Computed values

When adsorbed MoOCl$_{4}$ on Mo(321) with preadsorbed NH at 10.8 per nm² (A = 1.11 nm²) is calculated with optB88-vdW//rev-vdW-DF2 (remark: the same calculation in rev-vdW-DF2 missed its lab check on clean surfaces; the layer rearranges into a higher form than its reference, and a lower one may exist; a pose with a barely broken bond is lower; an adsorbed state may be short-lived; it may split as it lands), the coverage-induced change in adsorption energy from the clean surface (positive if weaker) is 2.95 eV.